When TiRb₂Cl₅ [P4/mmm, No. 123] is calculated with DFT-r2SCAN, the ΔE_f is -2.11 eV/atom. When V3WC4 [P4/mmm] is calculated with HSEsol, the bulk modulus K is 375 GPa. When Fe3Co3Ni [Fmm2] is calculated with MACE-MPA-0 (machine-learned potential), the V/N is 11.5 Å^3/atom. We ran DFT-PBEsol on BaMg2Hg3O6 [C2/m] and found that its lowest zone-center optical phonon frequency (negative if imaginary) is 30.18 1/cm. When Ga₄AuPdTi₂ [Amm2, No. 38] is calculated with revTPSS (remark: doubtful: it includes the strain energy of another functional's geometry), the ΔE_f is -0.44 eV/atom. When Mn₂CoSc₃ [P4/mmm, No. 123] is calculated with DFT (LDA) (remark: doubtful: it includes the strain energy of another functional's geometry), the ΔE_f is 0.01 eV/atom. When Zn₃Li₄ [R3̄m, No. 166] (initial space group R3̄m) is calculated with DFT-r2SCAN, the ΔE_f is -0.15 eV/atom. When Ni₂Ru₄Lu₅Y [I4/mmm, No. 139] (under an applied pressure of 4.5 GPa) is calculated with DFT-r2SCAN, the theoretical VBM–CBM gap is 0.00 eV. We ran MACE-MPA-0 (machine-learned potential) on In₂CuAuNi₂ [P3m1, No. 156] and found that its c11 is 176.2 GPa, its c12 is 101.3 GPa, its c13 is 81.77 GPa, its c33 is 150.4 GPa and its c44 is 15.27 GPa. We ran GW (G₀W₀@HSE06) on AlCsS₂ [C2/c, No. 15] (-2.25% strain along [010], no Poisson relaxation) and found that its theoretical E_g^dir is 5.743 eV. We ran DFT-r2SCAN on Ta4IrZn3 [Pmmm] and found that its V/N is 15.8 Å^3/atom. We ran DFT-PBEsol on PtFe₂ [C2/m, No. 12] and found that its V/N is 12.8 Å^3/atom. When Au2InSn4 [R-3m] is calculated with DFT-HSE06 (remark: doubtful), the density of states N(E) averaged over approximately E_F ± 0.2 eV is 0.366 states/eV per atom. When VLuO₃ perovskite (under an applied pressure of 15 GPa) is calculated with OFR2, the net magnetization is 0.40 μ_B/atom. When V₂HfN [P4/nmm, No. 129] is calculated with PBEsol+DMFT, the maximum long-time d-shell magnetic moment in the paramagnetic phase is 0.448 μB, the max. instantaneous d moment is 1.934 μB and the quasiparticle mass enhancement is 1.356. We ran DFT-r2SCAN on TaTiW4 [C2/m] (-1.6% uniaxial strain along [010]) and found that its density of states N(E) averaged over approximately E_F ± 0.2 eV is 0.638 states/eV per atom, its strain energy is 4.596 meV per atom and its uniaxial normal stress (compression negative) is -5.709 GPa. When NbRh7 [Fm-3m] is calculated with DFT (LDA) (remark: doubtful: it includes the strain energy of another functional's geometry), the ΔE_f is -0.24 eV/atom. We ran DFT-HSE06 on Al₈Cu₃Ti [C222, No. 21] (remark: doubtful: it includes the strain energy of another functional's geometry) and found that its ΔE_f is -0.05 eV/atom. When Mn3SnGe2 [P6/mmm] is calculated with DFT-r2SCAN, the density of states N(E) averaged over approximately E_F ± 0.2 eV is 0.415 states/eV per atom, the spin polarization near the Fermi level is -22.35 %, the largest local spin magnetic moment μ_spin is 2.527 μB and the orbital magnetic moment of the most magnetic element is 0.014 μB. We ran DFT-r2SCAN on CrNb₈ [I4/mmm, No. 139] (remark: without LO-TO splitting) and found that its highest optical phonon frequency at Γ is 209 1/cm. We ran DFT (LDA) on CdSbI [P2₁/m, No. 11] (remark: doubtful: it includes the strain energy of another functional's geometry) and found that its ΔE_f is -0.37 eV/atom. When NbZrCAs [P3̄m1, No. 164] (P3̄m1-ordered, unlike-pair fraction 15%) is calculated with PET-MAD-S 1.6 (machine-learned potential), the c44 is 145.8 GPa, the highest zone-center phonon frequency of the computed cell is 522.8 1/cm, the relative energy taking the P3̄m1 atomic ordering with 10% unlike-species pairs as zero is 19.57 meV per atom, the Poisson's ratio from the Hill-averaged bulk and shear moduli is 0.228, the polycrystalline P-wave velocity is 6.582 km/s and the S-wave velocity of the polycrystalline material is 3.907 km/s. We ran DFT (LDA) on TiTaMoCo [F-43m] and found that its density of states N(E) averaged over approximately E_F ± 0.2 eV is 0.594 states/eV per atom and its avg. Fermi velocity v_F is 3.335 10⁵ m/s. When KRuBi2O6 [R3] is calculated with DFT-HSE06 (remark: doubtful: it includes the strain energy of another functional's geometry), the ΔE_f is -1.13 eV/atom.